Calculated properties

| compound | space group | case | theory | remark | result |
|---|---|---|---|---|---|
| tBuCOOH adsorbed on amorphous SiO2 with 4.1 Si-CH3 per nm² | - | coverage 0.69 per nm², reacted: C6H13O2 (with CH3 from the surface, on Si) | r²SCAN+rVV10 | not checked against measurements; one small patch, and a learned potential made the glass; other products may be lower | ΔE_ads, reactive, from the gas phase (exothermic < 0) -1.09 eV |
| one Au atom on free-standing pristine monolayer 1T-PtS2 | - | where it lands, in a periodic sheet of 48 atoms | HSE06+rVV10 on r²SCAN+rVV10 geometries | the spin state depends on the k-mesh | E_HOMO vs. vacuum level on the side with the atom -5.52 eV; E_LUMO − E_vac (atom side) -4.88 eV |
| In-Ga-Zn oxide (amorphous, 1:1:2 metal atomic ratio) | - | O atom (bonded to 1 In and 2 Zn; 2.93 Å from the defect) at an O vacancy (charge +2; the missing O was bonded to 2 In and 2 Zn; nearest metals Zn at 2.1 Å, In at 2.1 Å, In at 2.5 Å, Zn at 2.7 Å and Zn at 3.3 Å) | LAK on r²SCAN geometries | such values missed their lab check; a learned potential made the glass | ¹⁷O quadrupole coupling C_Q (eQV_zz/h) 4.49 MHz |
| dmbd adsorbed on Ru(0001) | - | dmbd: 2,3-dimethylbutadiene | rev-vdW-DF2 | - | nearest surface Ru distance from adsorbate C 2.16 Å; nearest surface Ru distance from adsorbate H 1.92 Å; r(C–H) within the adsorbate 1.16 Å; longest C-C bond length in the adsorbate 1.51 Å |
| ZnO:Cd (P63mc, [Cd] = 1.2×10²¹ cm⁻³, 2.78% of Zn sites) | - | periodic array of neutral dopants, at the undoped r2SCAN lattice, no spin-orbit coupling | HSE06 on r²SCAN geometries | not checked against measurements | electron–dopant scattering potential (rms matrix element × cell volume) for states 0.60 Å⁻¹ apart and 1.05 eV from the band edge 47 eV Å³ |
| Ir(CH2CHCH2)(CO)3* + O* -> Ir(CH2CHCH2)(CO)2* + CO2* on Ir (111) | - | - | harmonic transition-state theory on r²SCAN+rVV10//rev-vdW-DF2 | the same calculation in rev-vdW-DF2 missed its lab check on barriers; a lower path, on which other bonds change too, may exist; only an estimate, as no saddle converged; further bonds break past the saddle | log10 of the reverse rate coefficient in s⁻¹ per surface site at 300 °C, for unit coverages of the reacting species 1.2 |
| hydroxylated α-Al2O3(0001), with 15.3 bridging OH per nm² | - | reaction O-H* + (O)2AlEt* → (O)3Al* + C2H6 (later ligand exchange; following O-H* + AlEt3 → O-AlEt2* + C2H6 and then O-H* + O-AlEt2* → (O)2AlEt* + C2H6; the grafted Al is bonded to one Al, two O and one OH of the surface), 1.37 nm² cell | transition-state theory on r²SCAN+rVV10 | this method missed its lab check on barriers | base-10 logarithm of the barrier-crossing rate constant in s⁻¹ at 100 °C -12.3; base-10 logarithm of the barrier-crossing rate constant in s⁻¹ at 200 °C -7.1; base-10 logarithm of the barrier-crossing rate constant in s⁻¹ at 300 °C -3.8; base-10 logarithm of the barrier-crossing rate constant in s⁻¹ at 400 °C -1.4 |
| gas-phase electron-impact dissociative ionization NbF2Cl2 + e⁻ → Cl⁺ + NbF2Cl + 2e⁻ | - | - | CCSD(T)//ωB97X-D3(BJ) | not checked against measurements | thermodynamic threshold (T = 0 K) 16.95 eV |
| the gas-phase reaction Ta(NEt)(NH2)3 → Ta(NEt)(NH2)2 + NH2 | - | - | a collision-limit estimate on ωB97M-V//PBE0-D3(BJ) | not checked against measurements | log10 of the upper limit to the high-pressure-limit rate constant (s⁻¹) at 200 °C -28.8; log10 of the upper limit to the high-pressure-limit rate constant (s⁻¹) at 300 °C -20.7; log10 of the upper limit to the high-pressure-limit rate constant (s⁻¹) at 400 °C -15.0 |
| gas-phase dissociation MoO(Me-amd)2 → Mo(Me-amd)2 + O | - | Me-amd: N,N'-dimethylacetamidinato | B2GP-PLYP-D3(BJ)//ωB97X-D3(BJ) | not checked against measurements | bond dissociation energy D_0 7.27 eV |
| 4H-SiC | - | Si interstitial, 4H polytype, charge -2, C1 symmetry, local vibrational mode: the 2nd highest of 4 found about its light atoms, mostly of atoms other than the defect's Si | RPBE at r²SCAN's lattice | further local modes may be missing; may lie within the host's longitudinal optical band | harmonic wavenumber 954 cm^-1 |
| rutile TiO2 supercell (16 formula units) with 1 Y and 1 Ta substituting for Ti atoms | - | lowest arrangement found, stress-free, space group Cm, the ideal rutile cell's axes a ≤ b, single domain at 0 K and fixed strain | PBEsol | the same calculation in r2SCAN+rVV10 missed its lab check; the rutile cell can't hold a distortion that may lower it; functionals disagree on how polar it is; undoped rutile TiO2 comes out much too soft | average total (electronic + ionic) dielectric constant 257; a-axis static dielectric constant 283; static relative permittivity along the b axis 283; c-axis static dielectric constant 203 |
| electron-induced dipolar dissociation of gaseous Y(OH)3 into Y(OH)2⁺ and OH⁻ | - | - | r²SCAN-D4//ωB97X-D3(BJ) | not checked against measurements | thermodynamic threshold (T = 0 K) 9.14 eV |
| hydroxylated wurtzite ZnO(0001), OH_br density = 5.6 nm⁻² (br = bridging) | - | reaction O-GaMe2* + H2O → O-GaMe(OH)* + CH4 (co-reactant's ligand exchange; following O-H* + GaMe3 → O-GaMe2* + CH4; the grafted Ga is bonded to one O and one OH of the surface), 1.08 nm² cell | transition-state theory on ωB97M-V//r²SCAN+rVV10 | r2SCAN+rVV10 missed its lab check on barriers; the barrier may be largely the molecule's release from another site; the polar slab has an unscreened field | log10 of the rate coefficient in s⁻¹ for crossing the barrier out of the adsorbed state at 400 °C 4.3 |
| unmodified copper (111) | - | ordered monolayer of the thiol C18H38S (R-SH → RS* + ½ H2, R = octadecyl), 5.21 molecules per nm², 2 per cell | r²SCAN+rVV10 on rev-vdW-DF2 geometries | this kind of calculation missed its lab check; without the metal adatoms that real thiolates bind; such changes were mostly too negative | overlayer-induced change in work function ΔW -1.50 eV |
| diamond cubic Si | - | S–F complex (S(Si)–F(i)), in its lowest form at each charge | HSE06 | - | relaxation volume ΔV_rel of the 0 charge state 9.5 Å3; rate of change of formation energy with (001) in-plane biaxial tensile strain at charge 0 -73 meV/%; strain derivative of the defect formation energy for uniaxial stress along [110] (tensile strain positive), charge state 0, minimum over defect orientations -96 meV/%; dE_f/dε for uniaxial stress ∥ [110] (ε > 0 in tension, q = 0, max. over orientations) 27 meV/% |
| bare Mo(110) | - | methanesulfonic acid adsorbed, 1.12 nm² cell, gas at 10 Pa | transition-state theory on rev-vdW-DF2//r²SCAN+rVV10 | this method missed its lab check on desorption; a lower, reacted state exists | base-10 logarithm of the equilibrium fractional coverage of the intact adsorbate at 250 °C, without reactions -3.6 |
| Ta | No. 229 | free-standing [111] nanowire (d = 0.75 nm), 7 atoms per repeat | r²SCAN | not checked against measurements; magnetic here, unlike the bulk, perhaps spuriously | E − E_bulk per atom at 0 K 1.661 eV per atom; energy relative to bulk, normalised to the nominal surface area (T = 0 K) 2.76 J/m2 |
| gaseous GeFBr | - | name: bromofluorogermylene | binary-encounter-Bethe (BEB) theory on Hartree-Fock orbitals with an ωB97M-V threshold | not checked against measurements | ionization rate constant Kiz for Maxwellian electrons at Te = 2 eV 2.1e-16 m³/s; ionization rate constant Kiz for Maxwellian electrons at Te = 3 eV 1.8e-15 m³/s; ionization rate constant Kiz for Maxwellian electrons at Te = 5 eV 1.2e-14 m³/s; ionization rate constant Kiz for Maxwellian electrons at Te = 10 eV 5.9e-14 m³/s |
| gaseous PEt3 | - | name: triethylphosphine | ωB97X-D3(BJ) | - | P(center)–C(ligand) distance 1.847 Å; carbon–phosphorus–carbon angle 100 ° |
| β-Si3N4 | - | Si–H complex (Si(N)–H(i)), charge 0, C1 but nearly Cs symmetry, local vibrational mode: the highest of 2, mainly a stretch of Si-H | r²SCAN | - | Δω_harm (H→D at the defect) -635.6 cm^-1; harmonic H/D frequency ratio with the defect's H replaced by D 1.392; ²⁸Si→³⁰Si isotope shift of the harmonic frequency for one Si atom 1.48 Å from the defect's H -2.3 cm^-1 |
| O-deficient t-Hf0.5Zr0.5O2 (P42/nmc) with 3.12% of O sites vacant and uncompensated | - | clamped to the polar phase's (111) plane at 0% biaxial strain, in its own lowest orientation, one quasi-random Hf16Zr16O62 cell | PBEsol | not checked against measurements | shortest pseudocubic lattice parameter 5.050 Å; intermediate-length cell edge in the pseudocubic setting 5.051 Å; largest pseudocubic lattice parameter 5.171 Å |
| free-standing (011) slab of polar orthorhombic (Pca21) HfO2 with 8 cation layers | - | polar axis c, with 3 × (O replaced by NH) on each face per 37 Å² cell | r²SCAN on r²SCAN+rVV10 geometries | not checked against measurements | relative energy of the parent bulk polymorph, referenced to bulk monoclinic P21/c 61.7 meV per cation |
| Ga0.75Sc0.25N (wurtzite), O content 12.5% of anion sites, compensating cation vacancies 4.17% of cation sites | - | stress-free, one quasi-random Ga34Sc12N42O6 cell | HSE06 | not checked against measurements | kt² 7.0 % |